First-principles data

At the TASK level, an O vacancy with added N near the interface of monoclinic HfO2(001) on amorphous SiO2 (5.9 Å into the monoclinic HfO2 from interface 1) (remark: one site in one model; the same calculation in HSE06 missed its lab check) shows a Fermi level above the monoclinic HfO₂ VBM at which charge states +3 and +2 have equal formation energy of 0.87 eV, a Fermi level above the monoclinic HfO₂ VBM at which charge states +2 and +1 have equal formation energy of 0.98 eV and a Fermi level above the monoclinic HfO₂ VBM at which charge states +1 and -1 have equal formation energy of 1.36 eV.